HfAsTe (Immm) by r²SCAN -> total DOS at the Fermi energy calculated with SOC 0.11 per eV per atom
Ni₉Ga₂Sb (P4/mmm) by r²SCAN -> total DOS at the Fermi energy calculated with SOC 0.46 per eV per atom
TaV₃Se₈ (P6̄m2) by r2SCAN+rVV10 -> total DOS at the Fermi energy calculated with SOC 0.14 per eV per atom
Ni₂Sb₃ (R3̄c) by r²SCAN -> total DOS at the Fermi energy calculated with SOC 0.48 per eV per atom